Simulation summary

r2SCAN run on α-quartz silicon(IV) oxide in P3_221, trigonal, Mg_Si–Ge_Si pair, in its lowest form at each charge (remark: the supercell may bias an open shell's anisotropy; not checked against measurements) finished: biaxial strain coefficient of the formation energy ((001) plane, tensile strain positive) in charge state -1, Fermi energy at the valence-band maximum = -90 meV/%, rate of change of the formation energy with uniaxial-stress tensile strain along [100], q = -1, Fermi energy at the valence band edge, lowest value over orientations = -57 meV/%, maximum strain derivative of the defect formation energy over orientations, uniaxial tension along [100], charge state -1, Fermi level at the VBM = -2 meV/%
HSEsol run on rhombohedral perovskite lanthanum aluminium oxide, Zn_Al defect, in its lowest form at each charge (remark: rough, as the host's stress is far from linear; the supercell may bias an open shell's anisotropy; not checked against measurements) finished: biaxial strain coefficient of the formation energy ((001) plane, tensile strain positive) in charge state +1, Fermi energy at the valence-band maximum = -190 meV/%, rate of change of the formation energy with uniaxial-stress tensile strain along [100], q = +1, Fermi energy at the valence band edge, lowest value over orientations = -66 meV/%, maximum strain derivative of the defect formation energy over orientations, uniaxial tension along [100], charge state +1, Fermi level at the VBM = 5 meV/%
DD-r²SCAN run on monoclinic zirconium(IV) oxide, N_O–Mg_Zr pair, in its lowest form at each charge (remark: the supercell may bias an open shell's anisotropy; not checked against measurements) finished: biaxial strain coefficient of the formation energy ((001) plane, tensile strain positive) in charge state +2, Fermi energy at the valence-band maximum = -81 meV/%, ∂E_form/∂ε for [100] uniaxial loading with free lateral relaxation, tensile strain positive, charge +2, Fermi energy at the VBM = -11 meV/%
DD-r²SCAN run on α-Al2O3 in R-3c, Os on Al's site, in its lowest form at each charge (remark: the supercell may bias an open shell's anisotropy; not checked against measurements) finished: biaxial strain coefficient of the formation energy, (001) plane, tensile strain positive, charge state q = 0 = -209 meV/%, strain derivative of the defect formation energy under uniaxial tension along [100], charge state 0 = -74 meV/%